{"formula": "rhodium monosilicide", "sg": "Pnma", "case": "C interstitial defect, a further low-energy site, C surrounded by 1 Si and 3 Rh, offset 1.50 Å from the closest undisplaced Si position", "xc": "RPBE on rescaled r²SCAN geometries", "remark": "not checked against measurements", "E − E_min, E_min being r2SCAN's most stable C site (3 Si and 2 Rh neighbours, host Si off its ideal sites), without zero-point correction [eV]": 0.12}
{"formula": "cubic BAs", "sg": "F-43m", "case": "Sb on B's site, in its lowest form at each charge", "xc": "DD-r²SCAN", "remark": "not checked against measurements", "defect relaxation volume in charge state +1 at EF = E_VBM [Å^3]": 25.6, "relaxation volume of the defect with charge +1, electron chemical potential at the CBM [Å^3]": 24.6, "biaxial strain coefficient of the formation energy ((001) plane, tensile strain positive) in charge state +1, Fermi energy at the valence-band maximum [meV/%]": -357, "first derivative of the defect formation energy with respect to tensile strain, [110] uniaxial stress, q = +1, Fermi level pinned at the top of the valence band [meV/%]": -175}
{"formula": "amorphous In-Ga-Zn oxide (In:Ga:Zn = 2:1:1)", "case": "O atom (bonded to 1 In and 2 Ga; 3.41 Å from the defect) at interstitial H (charge -1; as a hydroxyl; nearest metals In at 2.4 Å, Ga at 2.5 Å, In at 2.8 Å, In at 2.8 Å and In at 3.2 Å)", "xc": "LAK on r²SCAN geometries", "remark": "such values missed their lab check; a learned potential made the glass; it may ionize in a larger cell; metals trap two of the electrons, and in HSE06 such forms are almost never as stable as charge +1; includes a lasting rearrangement of the glass; the sign means little, as η is near 1", "¹⁷O quadrupole coupling constant (C_Q) [MHz]": 4.61}
{"formula": "amorphous In-Ga-O with In:Ga = 1:5", "case": "O atom (bonded to 3 In and 1 Ga; 2.68 Å from the defect) at interstitial H (charge -1; as H on metal; nearest metals Ga at 1.5 Å, In at 2.2 Å, Ga at 2.7 Å, Ga at 3.1 Å and Ga at 3.2 Å)", "xc": "r²SCAN", "remark": "not checked against measurements; a learned potential made the glass; usually not the lowest form at this charge; without the cell's charged background, about 0.2 eV higher per unit of positive charge; with the core hole its sign may differ", "O 1s BE shift (initial state only) vs. mean O BE of the defect-free film [eV]": 0.11, "initial-state contribution to the O 1s binding energy shift, referenced to the same atom with no defect present [eV]": 0.00}